La2TaNbO8 [Cm] by DFT-PBEsol -> mixing enthalpy with respect to Cmc21 LaTaO4 and Cmc21 LaNbO4 0.421 meV per atom
Mo4Cr [I4/m] by DFT-r2SCAN -> mean atomic volume 15 Å^3/atom